Calculated properties

[SevenNet-0 (machine-learned potential)] In2GaAlN4 (Aem2): energy relative to the ordered I-4 structure = 5.861 meV/atom